Computed values

At the PBE+U level, EuYNi2B8 [I4/mmm] shows a length of lattice vector a of 7.612 Å and a length of lattice vector c of 8.583 Å. According to r²SCAN, hexagonal LaCl3 (at 4 GPa) has a length of lattice vector a of 7.208 Å, a length of lattice vector c of 4.345 Å, a volumetric mass density of 4.166 g/cm^3, an avg. NN distance rNN of 2.879 Å, a shortest Cl–X distance (X in the first shell) of 2.879 Å and a distance from chlorine to the furthest atom in its first coordination sphere of 2.921 Å. As measured, LaCl3 (P63/m) at ambient pressure has a = 7.483, c = 4.375 Å and a density of 3.86 g/cm³ (single crystal). At the PBEsol level, Cd2ZnSe3 [P3m1] shows a length of lattice vector a of 4.186 Å, a length of lattice vector c of 20.75 Å, a volumetric mass density of 5.558 g/cm^3, an avg. NN distance rNN of 2.539 Å, a shortest Zn–X distance (X in the first shell) of 2.444 Å and a distance from zinc to the furthest atom in its first coordination sphere of 2.519 Å. At the r²SCAN level, Zr2CSn MAX phase [P63/mmc] (+1.5% biaxial strain in the (0001) plane) shows a length of lattice vector a of 3.430 Å, a length of lattice vector c of 14.49 Å, a volumetric mass density of 7.044 g/cm^3, an avg. NN distance rNN of 2.525 Å, a shortest C–X distance (X in the first shell) of 2.332 Å and a distance from carbon to the furthest atom in its first coordination sphere of 2.332 Å. In the lab, unstrained Zr2CSn (211 MAX phase, P63/mmc) shows a = 3.358, c = 14.57 Å. In the lab, unstrained Zr2CSn (P63/mmc) shows a density of 7.2 g/cm³ (theoretical density from lattice parameters). According to PBE+U, Mn3FeF8 [P-4] has a length of lattice vector a of 5.267 Å and a length of lattice vector c of 5.249 Å. At the PBE level, CdMg3O4 [P3m1] shows a length of lattice vector a of 3.365 Å, a length of lattice vector c of 10.87 Å, a volumetric mass density of 3.885 g/cm^3, an avg. NN distance rNN of 2.011 Å, a shortest Mg–X distance (X in the first shell) of 1.983 Å and a distance from magnesium to the furthest atom in its first coordination sphere of 2.027 Å. At the PBEsol level, MnSe [P63/mmc] shows a length of lattice vector a of 3.683 Å, a length of lattice vector c of 6.041 Å, a volumetric mass density of 6.265 g/cm^3 and an avg. NN distance rNN of 2.608 Å. In experiments on it, a = 3.87, c = 6.3 Å (NiAs type, powder, 4.2 K, neutron diffraction). In experiments on MnSe (Fm-3m), the density is 5.45 g/cm³. According to PBEsol, Rh2CdSn [Fm-3m] (at 7.5 GPa) has a length of lattice vector a of 6.284 Å, a volumetric mass density of 11.70 g/cm^3, an avg. NN distance rNN of 2.721 Å, a shortest Rh–X distance (X in the first shell) of 2.721 Å, a distance from rhodium to the furthest atom in its first coordination sphere of 2.721 Å and a volume strain εV of -3.738 %. At the PBEsol level, ScMn2Sb2 [P-3m1] (-1.2% biaxial strain in the (0001) plane) shows a length of lattice vector a of 4.209 Å, a length of lattice vector c of 6.799 Å, a volumetric mass density of 6.342 g/cm^3, an avg. NN distance rNN of 2.649 Å, a shortest Sc–X distance (X in the first shell) of 2.922 Å and a distance from scandium to the furthest atom in its first coordination sphere of 2.922 Å. According to PBE, In6GaAs7 [R3m] (-0.5% biaxial strain in the (0001) plane) has a length of lattice vector a of 4.314 Å, a length of lattice vector c of 74.55 Å, a volumetric mass density of 5.320 g/cm^3, an avg. NN distance rNN of 2.630 Å, a shortest In–X distance (X in the first shell) of 2.656 Å and a distance from indium to the furthest atom in its first coordination sphere of 2.684 Å. According to PBE+U, EuCu5Sn [P63/mmc] has a length of lattice vector a of 5.136 Å and a length of lattice vector c of 20.35 Å. At the PBE level, Ru3IrCo3 [P3m1] (-3% uniaxial strain along [0001]) shows a length of lattice vector a of 2.693 Å, a length of lattice vector c of 28.15 Å, a volumetric mass density of 12.63 g/cm^3, an avg. NN distance rNN of 2.510 Å, a shortest Ru–X distance (X in the first shell) of 2.498 Å and a distance from ruthenium to the furthest atom in its first coordination sphere of 2.693 Å. According to PBE, YbReMnSb2 [P3m1] (+1.5% uniaxial strain along [0001]) has a length of lattice vector a of 3.950 Å, a length of lattice vector c of 8.564 Å, a volumetric mass density of 9.440 g/cm^3, an avg. NN distance rNN of 2.739 Å, a shortest Sb–X distance (X in the first shell) of 2.662 Å and a distance from antimony to the furthest atom in its first coordination sphere of 2.745 Å. According to PBEsol, LiAgB2C2 [P-3m1] has a length of lattice vector a of 2.773 Å, a length of lattice vector c of 7.798 Å, a volumetric mass density of 5.130 g/cm^3 and an avg. NN distance rNN of 1.903 Å. According to PBEsol, TaNb5As2P4 [Imm2] (-0.5% biaxial strain in the (001) plane) has a length of lattice vector a of 3.337 Å, a b of 3.341 Å, a length of lattice vector c of 34.40 Å, a volumetric mass density of 7.961 g/cm^3, an avg. NN distance rNN of 2.527 Å and a shortest Nb–X distance (X in the first shell) of 2.508 Å. At the PBE level, BaCaTi2O6 [Imm2] shows a length of lattice vector a of 5.629 Å, a b of 7.831 Å, a length of lattice vector c of 5.774 Å, a volumetric mass density of 4.817 g/cm^3, an avg. NN distance rNN of 2.012 Å and a shortest Ti–X distance (X in the first shell) of 1.849 Å.